First-principles data

crystal	symmetry	system	theory	remark	result
wurtzite gallium nitride	-	manganese–fluorine complex ($\mathrm{Mn_{Ga}}$–$\mathrm{F_{N}}$), spin magnetic moments of 4 and 5 μB in charge states +2 and +1, respectively	r2SCAN	such values missed their lab check	Franck–Condon shift d$_{FC}$ in charge state +2, from the geometry of charge state +1 0.60 eV; dimensionless Huang–Rhys coupling constant S for the defect relaxing in charge state +2 from its charge +1 geometry 13; effective phonon energy at charge +2, +2/+1 configuration coordinate 39 meV; Franck–Condon shift d$_{FC}$ in charge state +1, from the geometry of charge state +2 0.70 eV; dimensionless Huang–Rhys coupling constant S for the defect relaxing in charge state +1 from its charge +2 geometry 15; effective phonon energy at charge +1, +2/+1 configuration coordinate 40 meV
3C-silicon carbide	-	vanadium at the silicon position, spin magnetic moments of 0 and 1 μB in charge states +1 and 0, respectively	DD-r2SCAN	such values missed their lab check	Franck–Condon shift d$_{FC}$ in charge state +1, from the geometry of charge state 0 0.35 eV; dimensionless Huang–Rhys coupling constant S for the defect relaxing in charge state +1 from its charge 0 geometry 4.0; effective phonon energy at charge +1, +1/0 configuration coordinate 82 meV; Franck–Condon shift d$_{FC}$ in charge state 0, from the geometry of charge state +1 0.36 eV; dimensionless Huang–Rhys coupling constant S for the defect relaxing in charge state 0 from its charge +1 geometry 4.1; effective phonon energy at charge 0, +1/0 configuration coordinate 81 meV
C-type scandia	-	zirconium at the scandium position ($\mathrm{Zr_{Sc}}$), scandium site having 6 oxygen neighbours, mean distance 2.12 Å, excess of spin-up over spin-down worth 0 μB at charge +1 and 1 μB at charge 0	DD-r2SCAN	one charge is never the lowest (negative U); such values missed their lab check	Franck–Condon shift d$_{FC}$ in charge state +1, from the geometry of charge state 0 1.42 eV; dimensionless Huang–Rhys coupling constant S for the defect relaxing in charge state +1 from its charge 0 geometry 31; effective phonon energy at charge +1, +1/0 configuration coordinate 41 meV; effective phonon energy at charge 0, +1/0 configuration coordinate 39 meV; spectral width of the emission at T = 0 K (h⁺ capture, initial q = 0) 0.63 eV
InGaZnO$_{4}$ (IGZO)	P2/m	oxygen–oxygen complex ($\mathrm{O_{i}}$–$\mathrm{O_{i}}$), cation-ordered cell, M = 1 μB at charge -1, M = 0 μB at charge -2	DD-r2SCAN	one charge is never the lowest (negative U); the pair isn't bound at some charges; such values missed their lab check	Franck–Condon shift d$_{FC}$ in charge state -1, from the geometry of charge state -2 1.22 eV; dimensionless Huang–Rhys coupling constant S for the defect relaxing in charge state -1 from its charge -2 geometry 35; effective phonon energy at charge -1, -1/-2 configuration coordinate 31 meV; Franck–Condon shift d$_{FC}$ in charge state -2, from the geometry of charge state -1 1.42 eV; dimensionless Huang–Rhys coupling constant S for the defect relaxing in charge state -2 from its charge -1 geometry 38; effective phonon energy at charge -2, -1/-2 configuration coordinate 34 meV
bixbyite indium(III) oxide	-	selenium at the oxygen position ($\mathrm{Se_{O}}$), spin magnetic moments of 1 and 0 μB in charge states +1 and 0, respectively	HISS	one charge is never the lowest (negative U); such values missed their lab check	Franck–Condon shift d$_{FC}$ in charge state +1, from the geometry of charge state 0 1.04 eV; dimensionless Huang–Rhys coupling constant S for the defect relaxing in charge state +1 from its charge 0 geometry 46; effective phonon energy at charge +1, +1/0 configuration coordinate 19 meV; Franck–Condon shift d$_{FC}$ in charge state 0, from the geometry of charge state +1 1.49 eV; dimensionless Huang–Rhys coupling constant S for the defect relaxing in charge state 0 from its charge +1 geometry 60; effective phonon energy at charge 0, +1/0 configuration coordinate 22 meV
alpha-aluminum oxide	R$\bar{3}$c	interstitial nitrogen atom ($\mathrm{N_{i}}$), net magnetization 1 μB (q = 0), 0 μB (q = -1), metastable geometry for q = -1	HISS	such values missed their lab check	Franck–Condon shift d$_{FC}$ in charge state 0, from the geometry of charge state -1 1.72 eV; dimensionless Huang–Rhys coupling constant S for the defect relaxing in charge state 0 from its charge -1 geometry 24; effective phonon energy at charge 0, 0/-1 configuration coordinate 66 meV; Franck–Condon shift d$_{FC}$ in charge state -1, from the geometry of charge state 0 1.75 eV; dimensionless Huang–Rhys coupling constant S for the defect relaxing in charge state -1 from its charge 0 geometry 24; effective phonon energy at charge -1, 0/-1 configuration coordinate 67 meV
cubic yttria	Ia$\bar{3}$	silicon at the yttrium position ($\mathrm{Si_{Y}}$), yttrium site having 6 oxygen neighbours, mean distance 2.28 Å, excess of spin-up over spin-down worth 0 μB at charge +1 and 1 μB at charge 0	HISS	one charge is never the lowest (negative U); such values missed their lab check	Franck–Condon shift d$_{FC}$ in charge state +1, from the geometry of charge state 0 1.25 eV; dimensionless Huang–Rhys coupling constant S for the defect relaxing in charge state +1 from its charge 0 geometry 32; effective phonon energy at charge +1, +1/0 configuration coordinate 34 meV; Franck–Condon shift d$_{FC}$ in charge state 0, from the geometry of charge state +1 1.02 eV; dimensionless Huang–Rhys coupling constant S for the defect relaxing in charge state 0 from its charge +1 geometry 26; effective phonon energy at charge 0, +1/0 configuration coordinate 34 meV
C	Fd-3m	Ge on C's site next to Mg on C's site, net spin 0 μB at charge 0 and 1 μB at charge -1	HISS	it has rearranged away from the named sites; such values missed their lab check	Franck–Condon shift d$_{FC}$ in charge state 0, from the geometry of charge state -1 1.68 eV; dimensionless Huang–Rhys coupling constant S for the defect relaxing in charge state 0 from its charge -1 geometry 22; effective phonon energy at charge 0, 0/-1 configuration coordinate 77 meV; Franck–Condon shift d$_{FC}$ in charge state -1, from the geometry of charge state 0 0.65 eV; dimensionless Huang–Rhys coupling constant S for the defect relaxing in charge state -1 from its charge 0 geometry 9.5; effective phonon energy at charge -1, 0/-1 configuration coordinate 69 meV